Calculated properties

| Crystal | Symmetry | Case | Method | Result | experimental value |
|---|---|---|---|---|---|
| AgHgCdInS4 | Pc, No. 7 | - | HSE06 hybrid DFT | computed Eg^dir 1.43 eV | - |
| NbV2Si | P42/mmc, No. 131 | spin-orbit: if heavy | linear response in r2SCAN | dimensionless e-ph coupling constant 1.10 | - |
| Bi2Po3 | R-3m, No. 166 | - | HSE06 hybrid DFT | computed bandgap energy 0.00 eV | - |
| CuBe2BS4 | I-4, No. 82 | - | r2SCAN meta-GGA | total magnetic moment per atom 0.00 μ_B/atom | - |
| BaSr2BiF4 | P4mm, No. 99 | - | r2SCAN meta-GGA | average volume per atom 22.2 Å³/atom | - |
| barium metavanadate | Pbam, No. 55 | - | r2SCAN+rVV10 | total magnetic moment per atom 0.00 μ_B/atom | - |
| cobalt monogermanide | P-62m, No. 189 | - | DFT (PBEsol) | mass per unit volume 8.15 g/cm^3; energy relative to the most stable decomposition products -47 meV atom⁻¹; Fermi-level density of states 0.29 per eV per atom | CoGe (Ni3Sn4 type, C2/m): density = 8.24 g/cm³ (pycnometric) |
| anti-Ruddlesden-Popper Sr4Sb2O | I4/mmm, No. 139 | - | r2SCANh | computed bandgap energy 1.76 eV | - |